First-principles data

Calculations on the etch step *ZnF + HF(g) → *ZnF-F + H (on 1 O), where F is shared with Zn (HF splitting its H-F bond; once the site has reacted with 1 HF) on wurtzite-phase ZnO (10-10) surface without adsorbates (in-plane cell area of 1.34 nm²) with transition-state theory on HSE06-D3(BJ)//r2SCAN+rVV10 (remark: not checked against measurements; a barrierless path may exist; a higher saddle may lie on the way; a lower path may exist) yield a log10(r/s⁻¹) for barrier crossing per vacant site from the gas at 1 Torr and 600 °C of 4.9, a log₁₀ of the surface reaction rate constant k (s⁻¹) from the adsorbed state at 25 °C of 2.2, a log₁₀ of the surface reaction rate constant k (s⁻¹) from the adsorbed state at 250 °C of 6.8 and a log₁₀ of the surface reaction rate constant k (s⁻¹) from the adsorbed state at 600 °C of 9.2.
Calculations on interstitial hydrogen near the interface of a HfO2 layer on In-terminated InP(001) (4.5 Å into the InP from interface 2, the lower cation-terminated (001) face of InP against HfO2, bonded to 1 H at charge +1, bonded to 1 In at charge -1, Fermi level at the VBM of InP, against H2 molecules) with r2SCAN meta-GGA (remark: one site in one model; not checked against measurements) yield an E_f (q = 0) of 1.47 eV.
With RPBE//rev-vdW-DF2, we obtain for the reaction MoOCl4* → MoCl4* + O* on Mo(321) precovered with 5.4 Si per nm² (1.11 nm² cell) (remark: it may split as it lands; the barrier may be too high, as the path starts above the reactants' lowest state; further bonds break past the saddle) an activation energy (E_a) relative to the adsorbed reactant state of 0.57 eV.
With r2SCAN meta-GGA, we obtain for Zr substituting for Cu at the Σ5 (310)[001] symmetric tilt grain boundary in θ-CuAl2 (substituting for Cu 1.2 Å from the boundary plane, one solute atom per 0.91 nm²) (remark: not checked against measurements; may depend strongly on the coverage; it has split into two defects; the solute relaxes over 1 Å off that site) a ΔE_seg from a substitutional site in bulk CuAl2 (negative = attractive) of -1.57 eV.
With r2SCAN+rVV10, we obtain for the reaction N-SiH2Cl* + H → N-SiH2* + HCl (ligand's removal by a hydrogen atom; following N-H* + SiH2Cl2 → N-SiH2Cl* + HCl; the grafted Si is bonded to one NH of the surface) on β-phase Si3N4(0001) with surface group densities of 6.0 nm⁻² (NH2) and 6.0 nm⁻² (NH) (surface supercell of 1.50 nm²) (remark: not checked against measurements; a lower path may exist) a barrier height referenced to the adsorbed state of 0.72 eV, a ΔE‡ measured from the infinitely separated reactants of 0.53 eV, an activation energy of the reverse reaction starting from the adsorbed products of 0.30 eV and an overall reaction barrier, maximum energy rise from any state to a subsequent state, including product desorption of 0.72 eV.
With RPBE, we obtain for S diffusion along the coincidence-site-lattice interface between Ru(0001) and Ti-terminated TiN(111) (16:13 heterointerface supercell, azimuthal angle 13.9°, misfit strain of 0.3% and 0.3% accommodated in TiN) (remark: the same calculation in r2SCAN missed its lab check; an idealized interface) a Q along [2-1-10] (formation + migration) of 2.64 eV, a Q along [01-10] (formation + migration) of 2.64 eV, a change in diffusion activation energy from bulk to boundary (direction of lowest activation energy) of -0.11 eV and an activation enthalpy of s·δ·D_gb relative to volume diffusion, lowest-energy direction of -1.83 eV.
Calculations on the reaction RuOF4* → RuOF3* + F* on Ru(0001) precovered with 11.8 H per nm² (1.02 nm² cell) with rev-vdW-DF2 (remark: this method missed its lab check on clean surfaces' barriers) yield an activation energy (E_a) relative to the adsorbed reactant state of 0.09 eV, an energy of the activated complex relative to the reactant in the gas phase of -2.97 eV and a ΔE_a,app (covered − clean), with gas-phase reference states of 1.40 eV.
With ωB97M-V//r2SCAN+rVV10, we obtain for MeOH adsorbed on Ge(110), with one H on each top Ge atom (not dissociated, surface concentration 0.74E14 cm-2) (remark: not checked against measurements) an adsorption energy, negative when adsorption is favourable of -0.24 eV.
With PBEsol (partly with r2SCAN force constants) + T-matrix and Boltzmann transport, we obtain for a C interstitial defect (C(i)) in beta-Ga2O3 (defects of charge +4 at 1 × 10²⁰ cm⁻³, no scattering by free electrons or holes) (remark: the same calculation in r2SCAN missed its lab check on dopants that give free carriers; the defect's scattering is probably a little low; the longest shear waves are probably too slow; rough, as a distortion around the defect is nearly unstable) a mean phonon-defect scattering rate τ⁻¹ at 1 THz from the force-constant perturbation V_K alone of 450 ns⁻¹.
Calculations on a complex of a Ca atom occupying an Al lattice site and a vacant Al site (Ca(Al)–Va(Al)) in α-Al2O3 (charge -3, spin 1/2, about C1 symmetry, nucleus: O with 3 Al at 1.79 to 1.91 Å, 2.2 Å from the atom with the most spin) with PBEsol on HSE06 geometries yield an isotropic ¹⁷O hyperfine constant A_iso of -46.3 MHz, a ¹⁷O dipolar hyperfine coupling T (A∥ = a_iso + 2T) of -41.7 MHz, a ¹⁷O C_Q of 5.47 MHz and a Voronoi spin population of the atom of 0.260 electrons.
Calculations on the recoil ejection of NH3 from the surface of aminated monoclinic HfO2(001), with 3.8 bridging NH2 and 3.8 bridging OH per nm², then modified (added HF: 5.7 per nm²) (kick along the outward normal to the group NH3 as a whole, which has no covalent bonds to the surface and whose N lies 0.73 Å below the highest atom, 1.06 nm² cell at 0 K) with RPBE on r2SCAN geometries (remark: not checked against measurements) yield a rigid separation energy of neutral NH3 from the surface (no atoms relaxed) of 0.42 eV.
Calculations on an N atom (bonded to 2 H and C, and to Ti of the surface) of intact adsorbed MeNH2 on TiN(100) (clean surface) (coverage = 0.86/nm2) with r2SCAN ΔSCF on r2SCAN+rVV10 geometries (remark: its lab check passed, but had no case like this) yield a N 1s core-level binding energy relative to E_F (calibrated against one experimental peak) of 400.92 eV, a N 1s CLS relative to the substrate component of 3.70 eV, an initial-state contribution to the N 1s core-level shift relative to the substrate peak of 1.88 eV and a final-state contribution to the N 1s core-level shift relative to the substrate peak of 1.82 eV.